Simulation summary

Calculations on carbon in the core of the Σ = 19 (116)[1-10] symmetric tilt CSL boundary in bcc tungsten (interstitial occupancy, solute areal density of 3.23×10¹⁴ cm⁻²) with PBEsol + Landauer transport (remark: the same calculation in r2SCAN missed its lab check on pure metals' clean boundaries; the functionals differ widely on the added resistance; may not be converged) yield an excess specific resistance relative to the clean boundary of -0.060 fΩ m², a RA product of 1.13 fΩ m², an average reflection probability R of 51.9 % and a G/A (Landauer) of 0.4611 ×10¹⁵ S/m².